Simulation summary

At the optB88-vdW level, Au6In2Bi3Sb (Pm, No. 6) shows an electronic DOS in a window of about ±0.4 eV centered on the Fermi energy of 0.361 states/eV per atom.
According to SevenNet-l3i5 (machine-learned potential), neutral V_P (site 6 of 6) in TaWMoP3 (Pmm2, No. 25) (vs. pure elements, 48 atoms/cell) has a formation enthalpy of 2.22 eV.
According to GGA-PBEsol, a neutral P interstitial in CsCaP (P4/nmm) (48-atom cell, from the pure elements) has a formation enthalpy of 0.70 eV.
According to HSE, ordered PbS0.8Se0.2 (I4/m, No. 87) has a calculated minimum vertical band gap of 0.865 eV.
According to GGA-PBEsol, the Rh3Cu(11-20) surface (R-3m, No. 166) (8.0 Å thick film) has a work function of 4.54 eV.
At the LDA level, As_S in Rb2NiS2 (Immm, No. 71) (As doping level: 12.5%) (remark: doubtful) shows a calculated maximum gap around the Fermi energy of 0.350 eV.
At the vdW-DF2 level, V2GeO6 (C2/m, No. 12) shows a net spin moment of 0.22 μB per atom.
According to r2SCAN+SOC, Pt2CuAl (I4/mmm, No. 139) has an electronic DOS in a window of about ±0.4 eV centered on the Fermi energy of 0.249 states/eV per atom.
At the vdW-DF-cx level, Lu_Y in CaYIr4 (F-43m, No. 216) (1/4 substitution) shows an electronic DOS in a window of about ±0.4 eV centered on the Fermi energy of 0.791 states/eV per atom.
According to r2SCAN+rVV10, TiMnTe4 (P-3m1, No. 164) has an electronic DOS in a window of about ±0.4 eV centered on the Fermi energy of 0.461 states/eV per atom, a spin polarisation near the Fermi level of 44.62 % and a largest atomic spin magnetic moment of 3.627 μ_B.
According to PET-MAD-S 1.6 (machine-learned potential), the YH2Cl(11-20) surface (P6/mmm, No. 191) (3.8 Å thick film) has a surface energy σ of 0.44 J/m2.
According to r²SCAN, the (001) surface of Ti2Pd5 (C2/c) (10.6 Å film) has an electronic DOS in a window of about ±0.2 eV centered on the Fermi energy of 0.665 states/eV per atom.
At the r²SCAN level, a neutral Mn-on-Rh antisite (next to 2 Ge and 6 Mn) in Mn2Rh3Ge (P-3m1) (36-atom cell, from the pure elements) (remark: doubtful: it includes the strain energy of another functional's geometry) shows a formation enthalpy of 1.63 eV.
At the GGA-PBEsol level, Y2PSe (Cmcm) shows a mean atomic volume of 22.8 Å3/atom.
According to LDA, Ni_Co in Heusler Co2MnGa (1/16 substitution) has an electronic DOS in a window of about ±0.4 eV centered on the Fermi energy of 0.734 states/eV per atom, a spin polarisation near the Fermi level of 53.24 %, a total spin magnetic moment of the cell of 33.39 μ_B and a largest atomic spin magnetic moment of 2.665 μ_B.
According to r2SCAN+rVV10, Hg substituting for In (site 1 of 2) in In2Al5As7 (R3m) (1 in 6) (remark: doubtful: it includes the strain energy of another functional's geometry) has a substitutional energy of 1.48 eV.
At the HSE level, RbInSeS (P2/m, No. 10) shows a mean atomic volume of 27.1 Å3/atom.
According to HSE, I_Se (site 2 of 3) in La3AgSnSe7 (P6_3, No. 173) (1/14 substitution) (remark: doubtful: the run may have ended in a false, metastable or unconverged electronic or spin state) has a calculated maximum gap around the Fermi energy of 1.234 eV, a calculated occupied-unoccupied gap of 0.000 eV, a total spin magnetic moment of the cell of 0.000 μ_B and a largest atomic spin magnetic moment of 0.000 μ_B.
According to r2SCAN+D3(BJ), the (110) surface of Sc2Zr2Ag (I4/mmm) (9.0 Å film) has an electronic DOS in a window of about ±0.2 eV centered on the Fermi energy of 1.347 states/eV per atom.
According to vdW-DF3-opt2, an atomically thin sheet of Pd3V2S8 has an EA of 5.25 eV.
At the HSE level, the (001) surface of SrSnF6 (Fm-3m) (13.1 Å film) shows a surface energy σ of 0.29 J/m2.
According to optB88-vdW, a (001)-cut slab of Pt2SnBi (approximately 15 Å in thickness, {10-10}-oriented with respect to the parent hexagonal axes) (remark: doubtful) has an electronic DOS in a window of about ±0.2 eV centered on the Fermi energy of 0.454 states/eV per atom.
According to HSE, the (100) surface of Sc2Pt2Ga (Immm) (4.2 Å film) has a calculated band-gap energy of 0.00 eV.
At the TASK level, Ca4YSe5 (I4/m, No. 87) shows an electronic DOS in a window of about ±0.2 eV centered on the Fermi energy of 0.239 states/eV per atom.